Simulation summary

crystal	space group	case	experiment	theory	remark	result
AuAg9InSn	Pm	-	-	DFT (PBE)	doubtful: it includes the strain energy of another functional's geometry	E_form 0.00 eV atom⁻¹
BST50	Fm-3m	(001) biaxial strain, ε_∥ = +4.5%, ε_⊥ = 0	-	DFT (PBE)	-	nearest-neighbor distance averaged over all atoms 2.208 Å; shortest center-to-vertex distance in the O coordination polyhedron 1.994 Å; maximum first-shell O–neighbour separation r_max 2.084 Å
KSr2AsI2	P-6m2	-	-	PET-MAD-S 1.6 (machine-learned potential)	-	cell volume per atom 38.1 Å^3/atom
K2ZnC2O6	R-3m	-	-	LDA+U	doubtful: the cell is unstable against strain in DFT	c11 207.4 GPa; c12 93.48 GPa; c13 46.14 GPa; c33 77.98 GPa; c44 -2.76 GPa
19H-silicon carbide	-	-	SiC (3C, F-43m): smallest direct gap 6.0 eV (298 K)	HSE06 hybrid DFT	-	computed lowest direct band-gap energy E_dir 4.115 eV
bismuth orthovanadate	P4/nbm	biaxial ε_∥ = -2%, (001) plane	-	DFT (PBEsol)	-	lattice strain Δd/d_0 of the (001) planes 1.993 %
MgAlCH	P4/mmm	ε_[110] = +1.5%, uniaxial	-	RPBE	-	lowest Γ-point phonon frequency excluding acoustic modes (imaginary reported as negative) 182.9 cm^-1
Ta3W4Ag	Pm	ε_[010] = -0.5%, uniaxial	-	EAM (force field)	-	cell volume per atom 16.9 Å^3/atom
Ta2O5	Pmm2	-1% biaxial strain in the (001) plane	-	DFT (PBE)	-	maximum first-shell Ta–neighbour separation r_max 2.349 Å; lattice strain Δd/d_0 of the (001) planes 0.671 %
hcp copper	-	-	-	revPBE	without LO-TO splitting	ω_max(Γ) 229 cm^-1
LaPdCu4	R3m	-	-	PET-OMat-S (machine-learned potential)	without LO-TO splitting	ω_max(Γ) 264 cm^-1
VWSi4	C2/m	-	-	SevenNet-0 (machine-learned potential)	-	cell volume per atom 13.3 Å^3/atom